r2SCAN-L gives Co5Al6 (Immm) a density of states within about 0.4 eV of the Fermi level of 0.437 states/eV per atom.
r²SCAN predicts that KSn2As2 (R-3m, #166) has a volume of 28.5 Å³ per atom.